DFT results

Q: What does r2SCAN molecular dynamics give for the recoil ejection of Br from the surface of initially bare amorphous InGaZnO4, then modified (added HBr: 0.9 per nm²) (kick along the outward normal to the Br atom, which has 2 Br-Zn bonds to the surface and is outermost, 1.16 nm² cell at 0 K, one trajectory after a recoil of 4.507 eV) (remark: the fragment may still share charge with the slab where its flight was stopped; a learned potential made the glass)?
A: The greatest force pulling the Br back is 1.96 eV/Å, the rise of the Br at the greatest force is 0.79 Å, the angle of its flight from the normal (as the Br comes clear) is 6 degrees, the kinetic energy of its lateral motion (as the Br comes clear) is 0.01 eV, the kinetic energy of the slab (as the Br comes clear) is 0.32 eV and the largest displacement in the slab (as the Br comes clear) is 0.55 Å.